Simulation summary

When gaseous Ru(dmae)2⁺ (doublet, cation of: bis(2-dimethylaminoethoxo)ruthenium) is calculated with ωB97X-D3(BJ) (remark: a ground state's spin is unsure), the zero-point energy is 8.049 eV.
We ran r2SCAN-D4//ωB97X-D3(BJ) on the gas-phase ion-pair formation e⁻ + CuCl(PH3) → Cu(PH3)⁺ + Cl⁻ + e⁻ (remark: not checked against measurements) and found that its 0 K thermochemical limit for the reaction is 7.58 eV.
We ran LAK + Boltzmann transport with a constant relaxation time on La4As3 (I-43d) (r2SCAN structure) (remark: the same calculation in r2SCAN missed its lab check on Hall coefficients for a constant mean free path; without dispersion, so weakly bound layers or chains may lie too far apart; the mean Hall coefficient's sign depends on the scattering that is assumed) and found that its ordinary R_H at 295 K (low-field limit, negative if electron-like) is 2.80 ×10⁻¹⁰ m³/C.
We ran DFT (r2SCAN) on the CsCl-type NiAl Σ3 (111)[1-10] symmetric tilt boundary with S replacing Ni (7.04 solute atoms per nm²) (remark: the solute changed the boundary's structure; the solute may have parted the grains) and found that its smallest distance between an sulfur atom and any nickel atom is 2.31 Å, its smallest distance between an sulfur atom and any aluminum atom is 2.36 Å, its QTAIM (Bader) atomic charge of the S solute is -1.51 e and its change in grain boundary normal expansion with respect to the clean boundary is 1.55 Å.
When one triplet O2 molecule in fluorinated silica glass (SiOF) at 7 at.% F (simulated as Si36F8O68) (at one cell's bottleneck, in a ring of 7 Si and 7 O atoms, centred 2.06 Å from the nearest atom of the undisturbed glass, closest contact O to O 2.57 Å) is calculated with r2SCAN+rVV10 (remark: not checked against measurements; the glass is a bond-switching model; the search can miss sites where the gas takes an electron or reacts), the permeation barrier (highest point on the lowest-barrier path through the glass, relative to the free gas) is 0.35 eV, the E_a for diffusion (highest transition state on the easiest route through the glass vs. the most stable site) is 0.67 eV and the zero-point energy correction to the permeation barrier is 0.05 eV.
When orthorhombic platinum dibismuthide (r2SCAN structure, axes a < b < c) is calculated with HSE06 + Boltzmann transport with a constant mean free path (remark: the same calculation in r2SCAN missed its lab check; without dispersion, so weakly bound layers or chains may lie too far apart), the weak-field ordinary Hall coefficient at 295 K with the magnetic field along the a axis is -4.16 ×10⁻¹⁰ m³/C, the ordinary Hall coefficient for B ∥ b and ω_cτ ≪ 1 at 295 K (R_H < 0 for electrons) is -10.1 ×10⁻¹⁰ m³/C, the 295 K low-field ordinary Hall coefficient (B along c, electrons negative, holes positive) is -9.02 ×10⁻¹⁰ m³/C and the direction-averaged ordinary low-field Hall coefficient R_H at 295 K (negative for electrons) is -7.77 ×10⁻¹⁰ m³/C.
When the reaction MoO2Cl2 → MoO2Cl* + Cl* at a full inhibitor layer of butylphosphonic acid (bound by BuPO3H2 → PC4H10O3* + ½ H2; 5.7 per nm²), less one molecule per cell, on bare Ru(0001) slab (1.57 nm² cell) is calculated with optB88-vdW//r2SCAN+rVV10 (remark: not checked against measurements; the reference layer relaxed to a lower form), the final-state energy with products adsorbed, relative to reactants at infinite separation is -1.81 eV.
We ran r2SCAN on HSE06 geometries on P on O's site in InGaZnO4 (P2/m) (Ga and Zn ordered in rows, charge +2, spin 1/2, on the O site with 2 Ga and 2 Zn at a mean 2.03 Å, about C1 symmetry, nucleus: Zn with 3 O at 1.83 to 1.99 Å and 1 P at 2.30 Å, 2.3 Å from the atom with the most spin) (remark: this charge is never the stable one) and found that its ⁶⁷Zn electric quadrupole coupling e²qQ/h is -43.4 MHz and its atomic spin population (Voronoi partitioning) is 0.116 electrons.
When the 13 O atoms (those within 4 Å of the defect) at an O vacancy (charge +2; the missing O was bonded to 2 In and 1 Zn; nearest metals In at 2.2 Å, In at 2.5 Å, Zn at 2.7 Å, Ga at 3.4 Å and Ga at 3.5 Å) in amorphous In-Ga-Zn oxide (In:Ga:Zn = 1:3:2) is calculated with DFT (r2SCAN) (remark: not checked against measurements; a learned potential made the glass; includes a lasting rearrangement of the glass; without the cell's charged background, about 0.2 eV higher per unit of positive charge), the mean initial-state chemical shift in O 1s binding energy with respect to the same sites in the defect-free host is 0.28 eV.
When a Cl atom (in Cl3Hf; bonded to Hf, and to Ga of the surface; one of 2 alike) of the adsorbed product of the step HfCl4 → HfCl3* + Cl* on adsorbate-free β-Ga2O3(010) (coverage 0.73 per nm²) is calculated with r2SCAN+rVV10 (remark: the surface is metastable, as it has a lower form; the product may have lower forms), the d_Cl-Hf is 2.52 Å, the adsorbate–surface Cl–Ga bond length is 2.36 Å and the z coordinate relative to the highest non-hydrogen atom of the slab without adsorbate is 2.0 Å.
We ran rev-vdW-DF2 on V7Al45 (C2/m) and found that its shortest Al-Al interatomic distance is 2.610 Å, its closest Al-V contact is 2.522 Å and its shortest V-V interatomic distance is 2.586 Å.
When gaseous FeH2(CO)⁻ (anion of: carbonyldihydridoiron) is calculated with ωB97M-V//ωB97X-D3(BJ), the ground-state spin multiplicity (2S + 1) is 4.
When ZrO2 with the monoclinic P21/c structure and dual cation substitution by In (6.25%) and Nb (6.25%) (stress-free, one quasi-random Zr28In2Nb2O64 cell) is calculated with r2SCAN+rVV10 (remark: not checked against measurements), the B_H is 164 GPa and the VRH shear modulus is 89 GPa.
When the polar Pca2₁ phase of Hf0.5Zr0.5O2 doped with N on 9.38% of anion sites and compensated by vacancies on 4.69% of O sites (stress-free, one quasi-random Hf16Zr16O55N6 cell, single domain, axis 1 the long one and 3 along the polarization as counted from fluorite) is calculated with DFT (r2SCAN) (remark: not checked against measurements; a more distorted form of the stress-free polar phase is lower), the elastic constant C44 is 72 GPa, the elastic constant C55 is 69 GPa and the elastic constant C66 is 99 GPa.
We ran hybrid DFT (HSE06) on tetragonal Hf0.5Zr0.5O2 in P42/nmc with La at 6.25% and Ti at 3.12% of the cation sites and O vacancies at 1.56% of the O sites for charge neutrality (stress-free, one quasi-random Zr15Hf14La2TiO63 cell) (remark: the same calculation in r2SCAN+rVV10 missed its lab check; the tetragonal cell is distorted, and is tetragonal only on average) and found that its mean static dielectric constant at fixed strain is 42.2, its smallest principal component of the clamped static dielectric tensor is 21.1, its intermediate principal static dielectric constant (strain-clamped) is 43.7 and its highest principal static k value at fixed strain is 61.8.
We ran HSE06 on r2SCAN geometries on an In atom (with a share of the trapped electrons; neighbours O at 2.08, 2.11, 2.24 and 2.27 Å; nearest metal In at 2.81 Å; 5.21 Å from the defect) at interstitial H (charge -1; as a hydroxyl; nearest metals In at 2.6 Å, In at 2.6 Å, Ga at 2.7 Å, Zn at 2.8 Å and In at 3.1 Å) in amorphous In-Ga-Zn oxide (In:Ga:Zn = 3:1:2) (remark: such values missed their lab check, which had only other elements; a learned potential made the glass; it may ionize in a larger cell; metals trap two of the electrons, and in HSE06 such forms are almost never as stable as charge +1) and found that its ¹¹⁵In C_Q is 318 MHz and its asymmetry parameter η of the electric field gradient tensor is 0.66.